{"compound": "zinc on the hafnium site near the interface of a-HfO₂ on a-In₃GaZn₂O₈", "system": "0.9 Å from interface 2 in a-HfO₂, coordinated by 8 O", "method": "hybrid DFT (HSE06)", "remark": "one site in one model; includes a wider rearrangement of the stack; involves a charge at which the stack's own anions bond to each other; this method missed its lab check", "defect level (0/-2) above E_V of a-In₃GaZn₂O₈ [eV]": 1.68, "E_CBM(a-In₃GaZn₂O₈) − ε(0/-2) [eV]": 0.59, "defect level (0/-2) above E_V of a-HfO₂ [eV]": 1.63, "E_CBM(a-HfO₂) − ε(0/-2) [eV]": 3.93}